| Crystal | Symmetry | Method | Result |
|---|---|---|---|
| LiBa2Al(CN2)4 | P212121 | r2SCAN shifted to the HSE06 gap | long-wavelength index of refraction 1.81; high-frequency dielectric constant ε∞ 3.28; RI at 589 nm 1.84; Δn(λ → ∞) 0.154; Δn at 589 nm 0.166; Abbe number Vd 36 |
| Fe6Ga | #166 | r2SCAN meta-GGA | shear modulus of elasticity 71.3 GPa; tensile modulus 188 GPa; negative ratio of transverse to axial strain 0.32; calculated density 8.06 g/cm3; bulk modulus (K) 171 GPa; Ranganathan–Ostoja-Starzewski anisotropy index 2.5 |
| Pd4Pt15Ag | P4/mmm | r2SCAN meta-GGA | absorption cross section per particle volume (C_abs/V) for a small sphere immersed in water, 400 to 700 nm 12 μm²/μm³; absorption cross section per particle volume (C_abs/V) for a small sphere immersed in water, 700 to 1350 nm 2.0 μm²/μm³ |
| CsLiBaBr4 | #11 | r2SCAN+rVV10 | ⟨q_Bader⟩(Cs) 0.86 e; ⟨q_Bader⟩(Li) 0.88 e; ⟨q_Bader⟩(Ba) 1.56 e; ⟨q_Bader⟩(Br) -0.83 e |
| Hf2Pd9Sb | P4/mmm | r2SCAN meta-GGA | g(EF) 0.28 per eV per atom |
| ordered Cs0.75Rb0.25Au | #47 | r2SCAN meta-GGA | electron effective mass mn* (density of states) 0.30 m0; effective DOS Nc (T = 300 K) 4.1e+18 per cm³; energy difference between the first and second conduction bands 0.31 eV; effective mass of holes 0.23 m0; mdh* 0.22 m0; Nv at 300 K 2.5e+18 per cm³ |
| SiBCNH3Cl5 | #11 | r2SCAN+rVV10 | ⟨q_Bader⟩(Si) 3.06 e; ⟨q_Bader⟩(B) 2.17 e; ⟨q_Bader⟩(C) 0.29 e; ⟨q_Bader⟩(N) -1.96 e; ⟨q_Bader⟩(H) 0.06 e; ⟨q_Bader⟩(Cl) -0.75 e |
| PbAs2O6 | #162 | r2SCAN meta-GGA | C11 289 GPa; C12 115 GPa; C13 67.4 GPa; C33 158 GPa; C44 45.9 GPa; C15 20.8 GPa |